First-principles data

[WC] tetragonal LaCoSi [I4₁md], in the LaPdSi lattice: calculated energy band gap = 0.00 eV
[HSE06 hybrid DFT] tetragonal ordered InP₀.₇₅Sb₀.₂₅ [I4̄2m]: calculated energy band gap = 0.90 eV
[TASK] Mg3Hg2O5 [I4/mmm]: calculated energy band gap = 0.00 eV
[HSE06 hybrid DFT] Be4CdS5 [I-4m2]: calculated energy band gap = 3.84 eV
[LAK] CsKHgSe2 [I-4m2]: calculated energy band gap = 0.46 eV
[AM05] rhombohedral ordered Cd₀.₂₅Mg₀.₇₅O [R3̄m]: calculated energy band gap = 2.37 eV
[r2SCAN+SOC] tetragonal ordered Mg₀.₅Zn₀.₅Ti [P4mm], in the MgSc₂Zn lattice: calculated energy band gap = 0.00 eV
[HSE06 hybrid DFT] tetragonal MoPtAl₂ [P4/mmm], -3% (001) biaxial strain: calculated energy band gap = 0.00 eV